Calculated properties

compound; symmetry; case; functional; remark; heat of formation [eV per atom]
In3Se3S; R-3m; -; HSE; -; -0.5
MgZn₅Se₂Te₄; P3m1, #156; -; PET-OMat-S (machine-learned potential); -; -0.6
AuAlSnSe4; I-4; -; GGA-PBEsol; -; -0.4
Ba5Se4Te; I4/m; -; HSE; -; -2.2
Pt3SiGe4; Pm; -; r²SCAN; -; -0.3
AlB₂N₂P; Imm2, #44; -; RPA@r2SCAN; -; -0.6
Sc₃Ga; Pm3̄m, #221; -; optPBE-vdW; -; -0.3
ScBi₂Se₄; R3̄m, #166; -; optB88-vdW; -; -0.7
ordered Hg₀.₂₅Cd₀.₇₅Te₀.₂₅Se₀.₇₅; R3m, #160; -; DFT-LDA; -; -0.4
Zr₃Ir₂PdAl₃; P6̄2m, #189; -; GGA-PBEsol; -; -0.9
Au₂CuAs; P4/mmm, #123; -; HSE; doubtful: it includes the strain energy of another functional's geometry; 0.1
AlBNSb; P3m1, #156; -; r²SCAN; -; -0.1
Lu₂NiO₄; Fmmm, #69; -; r²SCAN; -; -2.8
Zr₂TiPd₂Ni₂As₄; Pm, #6; -; DFT-LDA; doubtful: it includes the strain energy of another functional's geometry; -0.8
CoNi₂InSb; P6̄m2, #187; -; HSE; doubtful: it includes the strain energy of another functional's geometry; 0.0
Mn₂NiAl₃; P4/mmm, #123; -; DFT-LDA; -; -0.4
La₂Sb₂Te₃; R3̄m, #166; -; optB88-vdW; doubtful: it includes the strain energy of another functional's geometry; -0.3
Au₂BiSe; R3̄m, #166; -; r²SCAN; -; 0.0
Ti2Cr2C3; R3m; -; MACE-MPA-0 (machine-learned potential); -; -0.4
V₄NO; I4₁md, #109; -; optB86b-vdW; doubtful: it includes the strain energy of another functional's geometry; -1.2
Ta₂MnS₂Se₄; P3m1, #156; -; mBEEF; doubtful: it includes the strain energy of another functional's geometry; -0.6
ordered Ba₀.₅Ca₀.₅Mg₂Bi₂; Cmmm, #65; -; r²SCAN; -; -0.6
KNiRhCl₆; P3̄1m, #162; -; r2SCAN+rVV10; -; -1.2
ordered TaW₀.₅Mo₂.₅; I4/mmm, #139; -; r2SCAN+SOC; -; -0.1
Ta₂TiSiC₄; P3m1, #156; P3m1 order with 10% unlike pairs; GGA-PBEsol; -; 0.0
MnNi6Zn; P4/mmm; -; SevenNet-l3i5 (machine-learned potential); -; -0.1
Zr₃C₂; P4/mbm, #127; -; HSE; -; -0.3
CaIrAu; Imma, #74; -; BLYP; -; -0.6
TiNbMo₁₄; Cmmm, #65; -; MACE-MPA-0 (machine-learned potential); -; -0.1
Ir5Ru7; P3m1; -; HSE; doubtful: it includes the strain energy of another functional's geometry; 0.0
Ti₅NbRu₆; Immm, #71; -; HSE; doubtful: it includes the strain energy of another functional's geometry; -0.9
Ni₂Se₃; R3̄m, #166; -; RPA@r2SCAN; -; -0.2